Simulation summary

formula & space group & system & theory & remark & result \\
\hline
YRu$_2$Si$_2$ & #139 & - & DFT-PBE & - & calculated band gap 0.00 eV \\
CsMoIn$_2$F$_6$ & #225 & - & DFT (r2SCAN) & - & density ρ 4.354 g/cc; mean nearest-neighbor separation 2.383 Å; lattice constant a 9.558 Å; average nearest-neighbor distance at the 6-coordinate Cs site 2.737 Å \\
IrRh & #47 & -1.5% uniaxial strain along [001], other dimensions held & PET-MAD-S 1.6 (machine-learned potential) & - & energy relative to the unstrained structure 5.384 meV per atom; uniaxial stress σ (positive in tension) -8.383 GPa \\
beta-Sn & - & -0.5% biaxial strain in the (110) plane & r²SCAN+D3(BJ) & - & D(E) averaged from about 0.2 eV below to about 0.2 eV above E$_F$ 0.430 states/eV per atom; avg. Fermi velocity v$_F$ 13.60 10⁵ m/s \\
PbZnO$_2$ & #99 & -1.2% uniaxial strain along [110] & DFT (LDA) & doubtful & hole conductivity effective mass (directional harmonic mean) 0.847 m_e \\
NbPt$_2$Si$_3$ & #26 & - & PET-OMAD-S (machine-learned potential) & - & bulk modulus K 182 GPa \\
Na$_2$Cu$_2$MoO$_6$ & #5 & - & r²SCAN+rVV10 & doubtful: it includes the strain energy of another functional's geometry & E$_{form}$ -1.56 eV per atom \\
Sb2SSeTe & R3m & - & PBE+D3(BJ) & - & average volume per atom 26.8 Å³/atom \\
NiAuSn6Bi2 & C2 & - & PET-OMat-S (machine-learned potential) & - & average volume per atom 26.0 Å³/atom \\
SnZrGe$_2$Si$_2$N$_8$ & #6 & +1.5% biaxial strain in the (010) plane & r²SCANh & - & calculated band gap 2.73 eV \\
Pb$_3$SnTi$_2$O$_9$ & #25 & - & DFT-PBEsol & - & density ρ 8.370 g/cc; mean nearest-neighbor separation 2.029 Å; lattice constant a 3.957 Å; unit-cell parameter b 11.79 Å; unit-cell edge length c 4.167 Å; average nearest-neighbor distance at the 6-coordinate Sn site 2.051 Å \\
LaY$_2$ScO$_6$ & #156 & - & WC & - & CBM effective mass 1.21 m_e \\